an isolated pair of neutral Mn and Bi atoms (lowest electronic state found, spin-unrestricted) was studied in scalar-relativistic Hartree-Fock (remark: unlike r2SCAN's), where its net number of unpaired spins (1.1 Å apart) equals 4 and its net number of unpaired spins (1.3 Å apart) equals 6.
Au₂Be in I4/mmm, no. 139 (r2SCAN structure) was studied in HSE06 + Boltzmann transport with a constant relaxation time (remark: the same calculation in r2SCAN missed its lab check on Hall coefficients for a constant mean free path; the mean Hall coefficient's sign depends on the scattering that is assumed), where its ordinary weak-field Hall coefficient at 295 K (negative if electron-like) (field along a) equals -0.396 ×10⁻¹⁰ m³/C, its ordinary weak-field Hall coefficient at 295 K (negative if electron-like) (field along c) equals 0.048 ×10⁻¹⁰ m³/C and its ordinary weak-field Hall coefficient at 295 K (negative if electron-like) (averaged over directions) equals -0.248 ×10⁻¹⁰ m³/C.
Within r2SCAN+rVV10, a t-ZrO₂ (110) slab in vacuum (P42/nmc, 4 cation layers) (indexed on a 3.6 × 3.6 × 5.2 Å cell, with 2 H2O taken up on each face per 26 Å² cell) (remark: not checked against measurements) is found to have a mean bond length in cation layer 1 (counted from the surface, mean of both faces) of 2.199 Å and a mean bond length in cation layer 2 (counted from the surface, mean of both faces) of 2.141 Å.
Within transition-state theory on HSE06-D3(BJ)//r2SCAN+rVV10, the reaction O-H* + Hf(NMe2)4 → O-Hf(NMe2)3* + HNMe2 (Hf(NMe2)4 = tetrakis(dimethylamido)hafnium) at a full inhibitor layer of dichlorodimethylsilane (bound by SiMe2Cl2 + H* → SiC2H6Cl* + HCl; 2.8 per nm²) on a-SiO₂ (4.1 OH/nm²) (1.45 nm² cell, gas at 10 Pa) (remark: not checked against measurements; from a constrained structure, not a true saddle; one patch of a glass that a learned potential made; the slab has a lower form; with estimated vibrations) is found to have a log10 of the net rate per site in s⁻¹, ignoring competing reactions (150 °C) of -0.7, a log10 of the net rate per site in s⁻¹, ignoring competing reactions (250 °C) of -1.6 and a log10 of the net rate per site in s⁻¹, ignoring competing reactions (350 °C) of -2.2.